compound & space group & theory & result \\
\hline
In$_{3}$Zr$_{6}$N$_{4}$ & No. 187 & r²SCAN & crystal density 7.37 g/cc; decomposition energy (negative if stable) 47 meV atom⁻¹; atomization energy per atom 5.98 eV atom⁻¹; density of states at the Fermi level 0.52 per eV per atom \\
CuPt-ordered GaAlAs$_{2}$ & - & HSE06+D3 & calculated smallest direct gap 1.93 eV; calculated E$_{g}$^SOC 1.82 eV; crystal density 4.63 g/cc; decomposition energy (negative if stable) 4 meV atom⁻¹ \\